Computed values

A Cl-on-C substitution complexed with a P-on-C substitution in 4H-carborundum (4H polytype, charge -1, spin 1/2, on the hexagonal site of C and the quasi-cubic site of C, about C1 symmetry, nucleus: C with 4 Si at 1.84 to 1.89 Å, 1.84 Å from the atom with the most spin) was studied in r²SCAN on HSE06 geometries (remark: probably depends on the cell's size; in a test radical the isotropic part was over 25% off the all-electron value), where its A_iso(¹³C) equals 25.6 MHz and its anisotropic ¹³C HFC A_aniso (A∥ = A_iso + 2A_aniso) equals 2.00 MHz.

Within r²SCAN on HSE06 geometries, Au at a substitutional site in cubic diamond (carbon) (charge -2, spin 1/2, about Cs symmetry, nucleus: C with 4 C at 1.49 to 1.57 Å, 1.49 Å from the atom with the most spin, mean of 2 alike) (remark: in a test radical the isotropic part was over 25% off the all-electron value) is found to have an A_iso(¹³C) of -18.2 MHz and an anisotropic ¹³C HFC A_aniso (A∥ = A_iso + 2A_aniso) of -0.44 MHz.